1. low-density amorphous InGaZnO4 (5.24 g/cm³), Zn atom (neighbours O at 1.94, 1.95, 1.98 and 2.17 Å; nearest metal In at 3.10 Å; 2.6 Å from the defect) at interstitial H (charge +1; as a hydroxyl; nearest metals Ga at 2.5 Å, Ga at 2.6 Å, Zn at 2.6 Å, In at 2.7 Å and Ga at 2.9 Å): HSE06 ΔSCF on r2SCAN geometries (remark: not checked against measurements; a learned potential made the glass; without the cell's charged background, about 0.2 eV higher per unit of positive charge) Zn 2p chemical shift in binding energy, referenced to the average of all Zn sites in the defect-free film 0.47 eV